Simulation summary

We ran r2SCAN+rVV10 on O2 W1 (I4_1/amd) (remark: doubtful: it includes the strain energy of another functional's geometry) and found that its total energy with respect to the R3m structure is 164.3 meV atom⁻¹.

We ran TM on As1 Hg1 Sb1 (C2/m) (remark: doubtful: it includes the strain energy of another functional's geometry) and found that its total energy with respect to the R3m structure is 10.34 meV atom⁻¹.

We ran SevenNet-l3i5 (machine-learned potential) on Ge1 Sc2 Te4 (R-3m) (remark: doubtful: it includes the strain energy of another functional's geometry) and found that its total energy with respect to the R3m structure is 542.5 meV atom⁻¹.

We ran HSE06 on B1 Se1 (P6_3/mmc) (remark: doubtful: it includes the strain energy of another functional's geometry) and found that its total energy with respect to the R3m structure is 1343 meV atom⁻¹.

When Ca1 I3 In1 (Cmcm) is calculated with SevenNet-l3i5 (machine-learned potential) (remark: doubtful: it includes the strain energy of another functional's geometry), the total energy with respect to the R3m structure is -36.47 meV atom⁻¹.

We ran PBEsol on Hg1 S1 (P4_2/mnm) and found that its total energy with respect to the R3m structure is 27.20 meV atom⁻¹.